| crystal | space group | case | functional | remark | result |
|---|---|---|---|---|---|
| amorphous indium gallium oxide with an atomic In:Ga ratio of 2:1 | - | In atom (bonded to 5 O; to 6 O without the defect; 3.97 Å from the defect) at an O vacancy holding one H (charge -1; as H on metal; the missing O was bonded to 2 In and 2 Ga; nearest metals In at 1.6 Å, In at 2.0 Å, Ga at 2.2 Å, Ga at 3.0 Å and Ga at 3.3 Å) | HSE06 on r2SCAN geometries | such values missed their lab check, which had only other elements; a learned potential made the glass; it may ionize in a larger cell; metals trap two of the electrons, and in HSE06 such forms are almost never as stable as charge +1; includes a lasting rearrangement of the glass | C_Q(¹¹⁵In) 239 MHz |
| a Ge dangling bond (backed by two Si and one Ge) near the interface of SiO2 on relaxed Si0.25Ge0.75(001) | - | 0.9 Å into the Si0.25Ge0.75 from interface 1, total charge +1, reaction: Ge-H → bare Ge + H in a nearby bond | DFT-r2SCAN | one path at one site in one model; an end point may not be fully relaxed; the products have a lower arrangement; only H's modes are counted, with one too many at the saddle; the same calculation in HSE06 missed its lab check | zero-point energy contribution to the forward reaction barrier for hydrogen (¹H) -0.034 eV; ΔE_ZPE‡ (forward, D) -0.024 eV; ZPVE correction to the reverse reaction barrier with H -0.035 eV; zero-point contribution to the barrier of the back reaction with deuterium -0.025 eV; reaction ZPE change, products minus reactants, with ¹H 0.001 eV; ZPE correction to the reaction energy (D) 0.000 eV |
| adsorbate-free Ir(111) surface | - | ordered monolayer of the sulfonic acid C8H18O3S (R-SO3H → RSO3* + ½ H2, R = octyl), packing density 4.49 molecules/nm², 2 per supercell | r2SCAN+rVV10 on rev-vdW-DF2 geometries | this kind of calculation missed its lab check; such changes were mostly too negative | ΔΦ -1.94 eV |
| carbon on the silicon site near the interface of SiO2 with the polar faces of 4H-SiC (model 3) | - | 4.1 Å into the amorphous SiO2 from interface 1, the Si face, (0001), of 4H-SiC against SiO2, at a site bonded to 4 O, Fermi level at the VBM of 4H-SiC, against graphite and Si | HISS | one site in one model; includes a wider rearrangement of the stack; not checked against measurements | formation energy (q = 0) 6.00 eV |
| gaseous Y(MeCp) | - | name: (methylcyclopentadienyl)yttrium | binary-encounter-Bethe (BEB) theory on G0W0 levels//ωB97X-D3(BJ) | not checked against measurements; a ground state's spin is unsure | electron-impact total ionization cross section (TICS) at 8 eV 2.63 Å²; electron-impact total ionization cross section (TICS) at 10 eV 4.50 Å²; electron-impact total ionization cross section (TICS) at 12 eV 6.26 Å²; electron-impact total ionization cross section (TICS) at 15 eV 8.75 Å²; electron-impact total ionization cross section (TICS) at 20 eV 12.9 Å²; electron-impact total ionization cross section (TICS) at 30 eV 18.0 Å² |
| Si(100)-(2×1), with one H on each dimer atom | - | band of the B-B stretch of BH2 bonded to B (mixed with the skeletal bend at Si bonded to B and three Si; one mode per cell) at the reacting site after the step Si-H* + B2H6 → Si-B2H5* + H2, 1.2 nm² cell | rev-vdW-DF2 | the product may have lower forms | avg. bond length (stretching bonds) 1.769 angstrom |
| a-InGaZnO4 (cooling rate 270 K/ps) | - | Ga atom (bonded to 5 O; 3.51 Å from the defect) at an O vacancy with one H 3.5 Å away (charge -1; as H on metal; the missing O was bonded to 1 In and 3 Zn; the metals nearest to the vacant site are In at 1.6 Å, In at 1.8 Å, Zn at 2.0 Å, Zn at 3.6 Å and In at 3.9 Å) | DFT-r2SCAN | not checked against measurements; a learned potential made the glass; metals trap two of the electrons, and in HSE06 such forms are almost never as stable as charge +1; includes a lasting rearrangement of the glass; without the cell's charged background, about 0.2 eV higher per unit of positive charge; with the core hole its sign may differ | initial-state Ga 1s core-level shift (CLS) from the mean Ga binding energy in the defect-free film -0.12 eV; change in the atom's initial-state Ga 1s binding energy on introducing the defect 0.03 eV |
| SiMe2Cl2 adsorbed on bare monoclinic HfO2(-111) | - | coverage 0.76 per nm², reacted: split into SiC2H6Cl (on Hf and O) and Cl (on Hf), 1 Si-Cl bond opened | ωB97M-V//r2SCAN+rVV10 | not checked against measurements; other products may be lower | reactive adsorption energy relative to the gas-phase molecule (negative = exothermic) -3.04 eV |
| the aqueous cleavage of the Si-Ge bond of SiH2(OH)-GeH3 (a cluster model of SiGe) by HF with H3O⁺ | - | 3 further explicit waters, etchant at 1 mol/L, its parts already together, associative path | r2SCAN-D4/SMD//B3LYP-D4 | this method missed its lab check | ΔG of the reactant complex vs. separated reactants (25 °C) 25.4 kJ mol⁻¹; first transition-state free energy with respect to infinitely separated reactants (silicon–fluorine bond formation and hydrogen transfer, 25 °C) 67.5 kJ mol⁻¹; ΔG(separated reactants → intermediate adduct) at 25 °C 65.1 kJ mol⁻¹; Gibbs free energy of TS2 (Si–Ge bond cleavage with 2 H transfers) relative to the separated reactants at 25 °C 84.8 kJ mol⁻¹; product-complex free energy at 25 °C, referenced to the free reactants -79.0 kJ mol⁻¹ |
| rutile GeO2 | P42/mnm | vanadium (V, which isn't a vacancy) on Ge's site, charge 0, spin 1/2, about D2h symmetry, nucleus: Ge with 6 O at 1.87 to 1.91 Å, 3.44 Å from the atom with the most spin, mean of 4 alike | DD-PBE0 on HSE06 geometries | - | nuclear quadrupole coupling constant CQ of ⁷³Ge 17.6 MHz; spin-up minus spin-down electron count in the atom's Voronoi cell 0.000 electrons |
| WF6 on β-Si3N4(0001) (6.0 Si-H/nm², 6.0 NH/nm²) | - | associative (non-dissociative) adsorption at 0.67 nm⁻² | HSE06-D3//r2SCAN+rVV10 | not checked against measurements; the gap nearly closes, so it's sensitive to the cell and method | E_ads (negative for stable adsorption) -0.39 eV |
| clean diamond C(100)(2×1), symmetric-dimer reconstruction | - | intact adsorbed acetic acid, coverage 0.99 × 10¹⁴ cm⁻² | r2SCAN on r2SCAN+rVV10 geometries | a lower magnetic state wasn't used; at best metastable, as a reacted form is lower | adsorbate-induced VL shift vs. the surface before adsorption 0.04 eV |
| gaseous Ru(C2Me2)(CO)4 | - | name: (2-butyne)tetracarbonylruthenium | G0W0@ωB97X-D3(BJ)//ωB97X-D3(BJ) | not checked against measurements | electron binding energy of occupied level 7, numbered downward from the highest with degenerate levels taken together 14.2 eV; electron binding energy of occupied level 8, numbered downward from the highest with degenerate levels taken together 14.5 eV; electron binding energy of occupied level 9, numbered downward from the highest with degenerate levels taken together 14.7 eV; electron binding energy of occupied level 10, numbered downward from the highest with degenerate levels taken together 14.9 eV; electron binding energy of occupied level 11, numbered downward from the highest with degenerate levels taken together 15.1 eV; electron binding energy of occupied level 12, numbered downward from the highest with degenerate levels taken together 15.6 eV |
| reaction [Cd(C2H7NO)(H2O)4]²⁺ + C2H7NO ⇌ [Cd(C2H7NO)2(H2O)2]²⁺ + 2 H2O in aqueous solution | - | ligand, in any protonation state: ethanolamine | ωB97M-V/SMD//B3LYP-D4 with no outer waters | this method missed its lab check; the method's mean absolute error on like measurements is 9.3 log units | common logarithm of the equilibrium binding constant at 25 °C 5.6; ΔrG⦵(25 °C) -32.1 kJ mol⁻¹ |
| α-cristobalite SiO2(101) with 4.9 single silanols per nm² | - | etch step (*O)3SiCl + HF(g) + H2O(g) → (*O)3SiF + HCl(g) + H2O(g) (HF replacing Cl, with H2O as the proton's relay), 1.63 nm² cell | r2SCAN+rVV10 | this method missed its lab check on barriers | ΔE‡ relative to the adsorbed reactants 1.09 eV |
| rearranged form of hydroxylated hexagonal La2O3(0001), with OH | - | recoil ejection of OH from the surface, whole OH group kicked along the outward surface normal, 2 O–La bonds to the surface, group's O atom 0.76 Å below the topmost atom, 1.20 nm² cell, 0 K | r2SCAN molecular dynamics | not checked against measurements | estimated residual outward kinetic energy of OH after escape, for a recoil energy of 8.102 eV 2.22 eV |
| ZrB2 | P6/mmm | O migration by the interstitial mechanism, in the fastest direction, within the (001) plane, under 1 bar each of H2O and H2, as if the solution stayed dilute and no compound formed | r2SCAN + harmonic transition-state theory | not checked against measurements | log₁₀ of the permeability Φ (atoms m⁻¹ s⁻¹) at 100 °C -43.3; log₁₀ of the permeability Φ (atoms m⁻¹ s⁻¹) at 400 °C -15.1; log₁₀ of the permeability Φ (atoms m⁻¹ s⁻¹) at 800 °C -1.9 |
| GaP(110) at zero adsorbate coverage | - | etch step *GaCl + HCl(g) → *GaCl-Cl + H (on 1 P), where Cl is shared with Ga (HCl splitting its H-Cl bond; once the site has reacted with 1 HCl), surface area of 1.25 nm² per cell | rev-vdW-DF2//r2SCAN+rVV10 | not checked against measurements; a higher saddle may lie on the way; the saddle covers only a later part of the step; the saddle covers only part of the step | barrier height for the reverse reaction 0.04 eV |
| MgSe4Zn3 | P-43m | Ta interstitial, atomically ordered alloy | DFT-r2SCAN | - | shortest Ta–Se bond length, q = +5 2.40 angstrom; shortest Ta–Se bond length, q = +4 2.46 angstrom; shortest Ta–Se bond length, q = +3 2.67 angstrom; shortest Ta–Zn bond length, q = +2 2.74 angstrom; shortest Ta–Zn bond length, q = +1 2.51 angstrom; shortest Ta–Se bond length, q = -1 2.59 angstrom |
| borophosphosilicate glass with a 3:2:14 molar ratio of boron to phosphorus to silicon (model composition Si28B6P4O75) | - | reaction P=O + HCl → P(Cl)-OH of one molecule with one P=O bond, at an individual P=O group chosen for a low-lying transition state, bond distance 1.45 Å, target P bearing 4 O, the group's O linked to 1 P | transition-state theory on r2SCAN+rVV10 | not checked against measurements; the glass is a bond-switching model; the highest of 2 saddles; no tunnelling or back reaction | log₁₀ A (pre-exponential factor A in s⁻¹, with zero-point correction, 900 °C) 11.7 |
| diffusion of the interstitial B along the Σ7 (321)[-111] symmetric tilt grain boundary in CsCl-type NiAl | - | - | DFT-PBEsol | not checked against measurements | E_seg relative to the same defect in bulk NiAl (negative = bound) -2.72 eV |
| hydroxylated α-Al2O3(0001), with 15.3 bridging OH per nm² | - | C atom (bonded to 3 H and Al; C-Al 2.03 Å) of intact adsorbed Al2Me6, coverage 0.73 per nm² | HSE06 ΔSCF on r2SCAN+rVV10 geometries | not checked against measurements; partly dissociated, with a bond stretched by over 18% | core-level C 1s binding-energy shift (relative to C bonded to 3 H and Al in gaseous Al2Me6) -1.29 eV |
| CH3N(C)CH2CH(CH3)O* → CH3N(C)CH2C(CH3)O* + H* on Ni(111) | - | - | harmonic transition-state theory on r2SCAN+rVV10//rev-vdW-DF2 | the same calculation in rev-vdW-DF2 missed its lab check on barriers | log10(kf/s⁻¹) at 200 °C 2.9; log10(kf/s⁻¹) at 300 °C 4.8; log10(kf/s⁻¹) at 400 °C 6.2; base-10 logarithm of the per-site reverse rate constant in s⁻¹ at 300 °C and unit coverages 7.3 |
| bixbyite In2O3 | Ia-3 | Ga on In's site next to Si on In's site, charge +1, C1 symmetry | PBEsol at r2SCAN's lattice | - | mean Si–O distance (defect Si to 4 O neighbours) 1.709 angstrom |
| amorphous In-Ga-Zn oxide (In:Ga:Zn = 1:3:6) | - | O atom (bonded to 2 Ga and 2 Zn; 1.78 Å from the defect) at an O vacancy with one H 4.0 Å away (charge -1; as H on metal; the missing O was bonded to 2 Ga and 2 Zn; the metals nearest to the vacant site are Ga at 1.3 Å, Zn at 1.8 Å, Zn at 2.0 Å, Zn at 3.1 Å and Ga at 3.6 Å) | DFT-r2SCAN | not checked against measurements; a learned potential made the glass; metals trap two of the electrons, and in HSE06 such forms are almost never as stable as charge +1; includes a lasting rearrangement of the glass; without the cell's charged background, about 0.2 eV higher per unit of positive charge; with the core hole its sign may differ | initial-state O 1s core-level shift (CLS) from the mean O binding energy in the defect-free film -0.07 eV; change in the atom's initial-state O 1s binding energy on introducing the defect -0.56 eV |
| h-BN | P63/mmc | pair made of an Al-for-B substitution and antisite B on the N sublattice, at the measured lattice, charge -1, spin 1/2, about Cs symmetry, nucleus: Al with 3 N at 1.77 to 2.05 Å and 1 B at 1.91 Å, part of the defect, 1.91 Å from the atom with the most spin | DD-PBE0 on HSE06 geometries | the isotropic part lacks core polarization | a_iso(²⁷Al) 276 MHz; ²⁷Al dipolar hyperfine coupling b (A∥ = a_iso + 2b) 23.7 MHz |
| amorphous gallium zinc oxide with an atomic Ga:Zn ratio of 1:2 | - | O atom (bonded to 4 Zn; 3.19 Å from the defect) at an O vacancy (charge 0; the missing O was bonded to 1 Ga and 2 Zn; nearest metals Ga at 1.5 Å, Zn at 1.5 Å, Zn at 1.9 Å, Ga at 3.0 Å and Zn at 3.3 Å) | DFT-r2SCAN | such values missed their lab check; a learned potential made the glass | ¹⁷O QCC (C_Q) 0.47 MHz; EFG tensor asymmetry 0.29 |
| BaO3Sn | Pm-3m | cubic perovskite, uniaxial tension along [111], lateral stresses relaxed | DFT-r2SCAN | past the first instability in r2SCAN | transverse strain along [1-10] at 27.5% tensile strain -3.8 %; transverse strain along [1-10] at 30% tensile strain -3.9 %; transverse strain along [1-10] at 32.5% tensile strain -4.1 %; transverse strain along [1-10] at 35% tensile strain -4.2 %; transverse strain along [1-10] at 37.5% tensile strain -4.3 %; transverse strain along [1-10] at 40% tensile strain -4.5 % |
| Si (Fd-3m) doped with 0.781 at.% substitutional O (3.9×10²⁰ cm⁻³) | - | periodically arranged neutral dopants, cell fixed to the undoped r2SCAN one, site point group mm2, spin-orbit interaction omitted | TASK on r2SCAN geometries | not checked against measurements; other states lie between the host-like edges | calculated shift in bandgap energy from the undoped to the doped crystal (host-like band edges) 0.046 eV |
| gas-phase reaction CoCp2 + Si(NH2)4 → Co(NH2)Cp + Si(NH2)3(cyclo[CHCHCHCHCH]) | - | second reactant: a molecular model of an amino group; surface modeled: silicon nitride | ωB97M-V//ωB97X-D3(BJ) | not checked against measurements; the saddle lies below the separated products; another of the model's groups binds in the highest saddle, which may lie too low | enthalpy of activation at 298 K relative to the separated reactants on the quartet path 117.1 kJ mol⁻¹ |
| amorphous In-Ga-Zn oxide (In:Ga:Zn = 2:1:3) | - | In atom (bonded to 5 O; to 6 O without the defect; 2.60 Å from the defect) at an O vacancy holding one H (charge -1; as H on metal; the missing O was bonded to 3 In; nearest metals In at 2.1 Å, In at 2.6 Å, In at 2.6 Å, Ga at 2.6 Å and Ga at 3.1 Å) | DFT-r2SCAN | such values missed their lab check, which had only other elements; a learned potential made the glass; the structure isn't a minimum in HSE06; it may ionize in a larger cell; metals trap two of the electrons, and in HSE06 such forms are almost never as stable as charge +1 | C_Q(¹¹⁵In) 280 MHz; EFG tensor asymmetry 0.43 |
| Sn monomer at an A step (square microfacet) on Os(0001) | - | - | transition-state theory on PBEsol with r2SCAN+rVV10's prefactor | the same calculation in r2SCAN+rVV10 missed its lab check on barriers | hopping rate per path along the step edge, at its foot, at 25 °C 190 s⁻¹; hopping rate per path along the step edge, at its foot, at 100 °C 21000 s⁻¹; hopping rate per path along the step edge, at its foot, at 250 °C 4.7e+06 s⁻¹; hopping rate per path along the step edge, at its foot, at 400 °C 9.4e+07 s⁻¹ |